First-principles data

Within r2SCAN molecular dynamics, the recoil ejection of P from the surface of bare InP(110) slab (P held by 3 P-In bonds to the surface, 0.01 Å below the outermost atom, knocked at 25° to the outward normal with a random open azimuth, 7.278 eV recoil, single trajectory, 1.47 nm² slab cell, 0 K) is found to have a peak restoring force on P of 2.90 eV/Å, a vertical rise Δz of P at maximum force of 1.21 Å, a trajectory angle to the surface normal upon detachment of the phosphorus of 71 degrees, a surface-parallel component of the P kinetic energy at escape of 1.14 eV, a slab KE as P clears the surface of 0.63 eV and a largest substrate-atom displacement u_max at the instant the emitted P gets clear of 0.83 Å.